Computed values

With MS2, we obtain for ZrTiTaGe2 [Cmmm, #65] a theoretical energy band gap of 0.00 eV.

Calculations on BaMnPtO6 [P312, #149] with r2SCAN yield a unit-cell parameter a of 5.120 Å and a unit cell dimension c of 5.712 Å.

Calculations on a Mg3ScNi4(1 1 0) slab [P4/mmm, #123] (t_film = 10.9 Å) with HSE06 yield a theoretical energy band gap of 0.00 eV.

Calculations on the neutral iridium vacancy (V_Ir) in Ti3Ir [Immm, #71] (36 atoms per supercell) with r2SCAN yield an average outward breathing displacement of the defect's nearest neighbours of -0.135 Å and a max. displacement of host atoms of 0.179 Å.

With LDA, we obtain for Ni substituting for Ir in La2IrPd [Fm-3m] (1 in 8) (remark: doubtful: it includes the strain energy of another functional's geometry) a substitution energy of 0.88 eV.

With r2SCAN, we obtain for Fe8CoPt5Ni2 [P1] (close pair) a d_min(Co–Co) of 2.729 Å.

Calculations on a cobalt substitutional on copper (Co_Cu) (site 1 of 2) in tetragonal Cu3AsS4 (substituted fraction x = 1/15) with MACE-MPA-0 (machine-learned potential) yield a substitution energy of 0.31 eV.

With AM05, we obtain for a cadmium substitutional on bismuth (Cd_Bi) in Pt5InBi [P4/mmm, #123] (substituted fraction x = 1/4) (remark: doubtful: it includes the strain energy of another functional's geometry) a substitution energy of 0.37 eV.

Calculations on Cd5SeTe4 [Imm2] with PBEsol+D3 yield an average electron effective mass of 0.05 m_e.

Calculations on the neutral barium vacancy (V_Ba) in BaIrP [P213, #198] (vs. pure elements, 48 atoms/cell) with PET-OMat-S (machine-learned potential) yield a defect formation energy of 2.52 eV.

With PBEsol, we obtain for an AuCu3-type UIr3(1 1 1) slab (t_film = 4.6 Å) a near-Fermi-level density of states (DOS, window half-width ≈ 0.2 eV) of 1.702 states/eV per atom.

With HSE06, we obtain for a TlFeBr3(0 0 1) slab [Pnma, #62] (t_film = 22.6 Å) a net magnetic moment μ of 0.80 μB/atom.

Calculations on Ba2SrFe3O9 [P-3m1] with PET-OMat-S (machine-learned potential) yield a V/N of 12.7 Å³ per atom.

With r2SCAN, we obtain for a LiCaSb(0 0 1) slab [Pnma, #62] (t_film = 16.4 Å) a surface energy per unit area of 0.76 J/m^2.

Calculations on the neutral tellurium vacancy (V_Te) (next to 3 Ga) in InGa2TeSe2 [P1, #1] (36 atoms per supercell) with LDA yield a theoretical largest energy gap near the Fermi level of 0.444 eV and a theoretical gap between the highest occupied and lowest unoccupied levels of 0.444 eV.

With PET-OMat-S (machine-learned potential), we obtain for neutral interstitial carbon (C_i) in Ca3HfPd4 [P4/mmm, #123] (vs. pure elements, 32 atoms/cell) a defect formation energy of 0.57 eV.

Calculations on a silver substitutional on rhodium (Ag_Rh) in ScRhPtSn [I-4m2, #119] (substituted fraction x = 1/8) with r2SCAN yield a substitution energy of 1.49 eV.

With r2SCAN+rVV10, we obtain for a Zr2CrZn(1 1 0) slab [P4/mmm, #123] (t_film = 4.6 Å) a net magnetic moment μ of 0.47 μB/atom.

Calculations on a Si2CGe(1 0 0) slab [C2, #5] (t_film = 6.9 Å) with HSE06 yield a theoretical direct gap Eg,dir of 1.297 eV.

With HSE06, we obtain for an In2GaAs2Sb(1 0 0) slab [I-4m2, #119] (t_film = 6.4 Å) a theoretical energy band gap of 0.54 eV.

With HISS, we obtain for neutral antisite ruthenium on the vanadium sublattice (Ru_V) (next to 2 Ru and 6 V) in V7Ru [Im-3m, #229] (32 atoms per supercell) a near-Fermi-level density of states (DOS, window half-width ≈ 0.4 eV) of 0.911 states/eV per atom.

Calculations on a palladium substitutional on nickel (Pd_Ni) in TiRh2Ni [P4/mmm, #123] (substituted fraction x = 1/8) with r2SCAN+rVV10 yield a substitution energy of -0.01 eV.

With r2SCAN, we obtain for a CaCu2Zn2(1 0 0) slab [I4/mmm, #139] (t_film = 8.2 Å) a near-Fermi-level density of states (DOS, window half-width ≈ 0.2 eV) of 0.424 states/eV per atom.

With HSE06, we obtain for BaGa4O7 [P63/m, #176] a V/N of 12.8 Å³ per atom.

Calculations on S substituting for Cl in Ba4As2ClI [P2/m] (1 in 4) with AM05 (remark: doubtful: the run may have ended in a false, metastable or unconverged electronic or spin state) yield a cell spin magnetic moment of 0.000 Bohr magnetons and a largest single-site spin moment (m_max) of 0.000 Bohr magnetons.

Calculations on GeSb2Te4 [Pbam] with HSE06 (remark: doubtful: it includes the strain energy of another functional's geometry) yield a heat of formation of -0.04 eV atom⁻¹. When GeSb2Te4 (phase not stated) is measured, the formation enthalpy is -92 kJ/mol, or -0.136 eV/atom.

With r2SCAN, we obtain for ordered Sc2In0.5Al0.5 [P-6m2, #187] a near-Fermi-level density of states (DOS, window half-width ≈ 0.2 eV) of 1.258 states/eV per atom.

With r2SCAN, we obtain for neutral interstitial boron (B_i) in Ir7In [Fm-3m, #225] (32 atoms per supercell) a near-Fermi-level density of states (DOS, window half-width ≈ 0.4 eV) of 0.732 states/eV per atom.

Calculations on Na2LiBa3SbBi2 [Amm2] with PBEsol yield an average distance between Li and its 12 nearest neighbours of 3.576 Å.

Calculations on a Hf6AuAs2(10-10) slab [P-62m, #189] (t_film = 19.3 Å) with HSE06 (remark: doubtful: it includes the strain energy of another functional's geometry) yield a surface energy per unit area of 1.74 J/m^2.

With HISS, we obtain for an ordered Ga0.5Al0.5As0.5Sb0.5(0 1 0) slab [Pmm2, #25] (t_film = 6.3 Å) a theoretical direct gap Eg,dir of 1.261 eV.

With WC, we obtain for a lead substitutional on titanium (Pb_Ti) in ilmenite-type ZnTiO3 (substituted fraction x = 1/8) (remark: doubtful: it includes the strain energy of another functional's geometry) a substitution energy of 7.40 eV.